DFT results

Calculations on ZnSnO3 in C2/m with GGA-PBEsol yield a minimum distance from Sn to any other atom of 2.058 angstrom. With GGA-PBE, we obtain for monoclinic GeSn in P2 a minimum distance from Sn to any other atom of 2.834 angstrom.